Computed values

Calculations on monoclinic Ta$_{3}$Mo [No. 11] with DFT-r2SCAN yield a field gradient Vzz (Mo) of -0.85 ×10²¹ V/m², a field gradient's asymmetry (Mo) of 0.50, a quadrupole coupling size (Mo) of 0.450 MHz and a highest NQR line (Mo) of 0.129 MHz.

Calculations on tetragonal ScTl [No. 123] with DFT-r2SCAN yield an absorption of a small sphere in water (400 to 700 nm) of 15 μm²/μm³ and an absorption of a small sphere in water (700 to 1350 nm) of 6.6 μm²/μm³.

With DFT-r2SCAN, we obtain for tetragonal YNi$_{2}$As$_{2}$ [No. 129] a reflectance (450 nm) of 49 %, a reflectance (550 nm) of 51 %, a reflectance (633 nm) of 47 % and a reflectance (650 nm) of 47 %.

With DFT-r2SCAN, we obtain for the Mössbauer hyperfine parameters of 121Sb in orthorhombic Mg$_{2}$Pd$_{8}$Sb [No. 71] an isomer shift against InSb (Sb) of 1.89 mm/s, a quadrupole coupling (Sb) of -5.29 mm/s, a field gradient Vzz (Sb) of 12.1 ×10²¹ V/m² and a field gradient's asymmetry (Sb) of 0.50.